Simulation summary

When the (010) surface of V6Mo2Mn [C2/m] (8.5 Å film) is calculated with HSE06 hybrid DFT, the N(E) within ~0.2 eV of EF is 0.666 states/eV per atom.
When the (110) surface of Fe2Ir5Ni2 [C2/m] (10.6 Å film) is calculated with HSE06 hybrid DFT (remark: not the ground state), the N(E) within ~0.2 eV of EF is 0.496 states/eV per atom, the spin polarization near the Fermi level is -23.75 % and the largest atomic spin magnetic moment is 3.534 Bohr magnetons.
We ran HISS on the (11-20) surface of Sr2CuGa [R3m] (8.7 Å film) and found that its N(E) within ~0.2 eV of EF is 0.626 states/eV per atom.
We ran mBEEF on RhPtGe2 [Pmn21] and found that its N(E) within ~0.2 eV of EF is 0.163 states/eV per atom.
We ran r2SCAN meta-GGA on the (110) surface of Ru4RhAl5 [P4/m] (9.4 Å film) and found that its N(E) within ~0.2 eV of EF is 0.773 states/eV per atom.
We ran HSE06 hybrid DFT on the (110) surface of Sc4TiIn5 [P4/mmm] (4.4 Å film) and found that its N(E) within ~0.2 eV of EF is 0.243 states/eV per atom, its spin polarization near the Fermi level is 26.41 % and its largest atomic spin magnetic moment is 1.210 Bohr magnetons.
When the (001) surface of ScTaGa [P4/nmm] (14.9 Å film) is calculated with r2SCAN meta-GGA (remark: doubtful), the N(E) within ~0.2 eV of EF is 0.448 states/eV per atom.
When Ti4TaAl5 [P2/m] is calculated with v2-sregTM, the N(E) within ~0.2 eV of EF is 0.776 states/eV per atom.
We ran DFT (PBEsol) on a (010)-oriented slab of ZrRuIn (t_film ≈ 12 Å, surface ∥ parent {001}_tet) and found that its N(E) within ~0.2 eV of EF is 0.822 states/eV per atom.
When Ti3Cu2 [I4/mmm] is calculated with DFT (PBEsol), the N(E) within ~0.2 eV of EF is 1.077 states/eV per atom.
We ran HSE06 hybrid DFT on Ti3Nb2C2N3 [I4/mmm] and found that its N(E) within ~0.2 eV of EF is 0.322 states/eV per atom.
We ran HSE06 hybrid DFT on TiMo2RuN4(11-20) surface [P-3m1] (thickness t = 4.3 Å) and found that its N(E) within ~0.2 eV of EF is 0.393 states/eV per atom.
When a (001) film of ZrTi3Nb3 (about 15 Å thick (on the ordered crystal's own axes), with Sc for the outermost Zr) is calculated with DFT (PBEsol), the N(E) within ~0.2 eV of EF is 1.451 states/eV per atom.
When NiNbO4(001) surface [C2/m] (thickness t = 6.1 Å) is calculated with DFT (PBEsol), the N(E) within ~0.2 eV of EF is 0.300 states/eV per atom, the spin polarization near the Fermi level is -17.56 % and the largest atomic spin magnetic moment is 0.831 Bohr magnetons.
When HfCuSiAs(100) surface [P4/nmm] (thickness t = 5.4 Å) is calculated with r2SCAN meta-GGA, the N(E) within ~0.2 eV of EF is 0.685 states/eV per atom.
We ran DFT (PBEsol) on the (110) surface of Mg4La2NiAu [Amm2] (9.7 Å film) and found that its N(E) within ~0.2 eV of EF is 0.776 states/eV per atom.